hexagonal Ta3Al3C5 in P6_3/mmc by BLYP => electronic density of states near the Fermi level (within about 0.4 eV) 0.261 states/eV per atom
tetragonal EuSrO2 in P4/mmm by GGA-PBE => electronic density of states near the Fermi level (within about 0.4 eV) 0.497 states/eV per atom, spin polarization around the Fermi energy 82.53 %, largest atomic spin magnetic moment 6.610 μ_B, relative energy E_rel (reference: P2/m ordering) 3.455 meV per atom
monoclinic ordered W0.5Mo0.5Te2 in P2_1/m, +1.6% biaxial (001) strain at constant perpendicular cell length by PBE+D3(BJ) => electronic density of states near the Fermi level (within about 0.4 eV) 0.344 states/eV per atom, E_strained − E_unstrained 7.327 meV per atom, average in-plane stress (tensile positive) 2.888 GPa
orthorhombic HfVTi2O8 in Cmmm, same cell size and shape as HfNbTi2O8 by GGA-PBE (remark: doubtful) => electronic density of states near the Fermi level (within about 0.4 eV) 0.273 states/eV per atom, spin polarization around the Fermi energy 97.00 %
orthorhombic Ta3TiSi8 in C222 by LAK => electronic density of states near the Fermi level (within about 0.4 eV) 0.271 states/eV per atom
rhombohedral Mo6NiTe8 in R-3 by LDA => electronic density of states near the Fermi level (within about 0.4 eV) 0.674 states/eV per atom
trigonal Ti3Mo3C4Si2 in P-3m1 by AM05 => electronic density of states near the Fermi level (within about 0.4 eV) 0.525 states/eV per atom
W3MoGeSi7 in Pm by GGA-PBEsol => electronic density of states near the Fermi level (within about 0.4 eV) 0.143 states/eV per atom
monoclinic Ti3W3C5 in Cm, +2.4% biaxial (001) strain at constant perpendicular cell length by GGA-PBEsol => electronic density of states near the Fermi level (within about 0.4 eV) 0.378 states/eV per atom, E_strained − E_unstrained 22.52 meV per atom, average in-plane stress (tensile positive) 13.04 GPa
monoclinic Hf2CN in C2/m, ordered, space group C2/m by GGA-PBE => electronic density of states near the Fermi level (within about 0.4 eV) 0.301 states/eV per atom
hexagonal Rh5B4 in P6_3/mmc, uniaxially strained by -1.5% along [11-20] by r²SCAN (remark: doubtful) => electronic density of states near the Fermi level (within about 0.4 eV) 0.313 states/eV per atom
trigonal ordered Hf0.5Zr1.5VN3 in P-3m1 by r²SCAN (remark: doubtful) => electronic density of states near the Fermi level (within about 0.4 eV) 0.605 states/eV per atom
tetragonal LiMg6MnO8 in P4/mmm, (100)-plane biaxial strain: +2% by GGA-PBE => electronic density of states near the Fermi level (within about 0.4 eV) 0.038 states/eV per atom, largest atomic spin magnetic moment 3.935 μ_B
cubic palladium diselenide in Pa-3 by r²SCAN+rVV10 => electronic density of states near the Fermi level (within about 0.4 eV) 0.574 states/eV per atom
TiMoS5 in Pmn21 by GGA-PBEsol => electronic density of states near the Fermi level (within about 0.4 eV) 0.444 states/eV per atom
monoclinic Sn3MoSe6Te2 in Pm by LDA => electronic density of states near the Fermi level (within about 0.4 eV) 0.472 states/eV per atom